Formula, Symmetry, Theory, Cell volume per atom [Å3/atom]
InPbSe2, "P4/mmm, #123", revPBE+D3(BJ), 26.6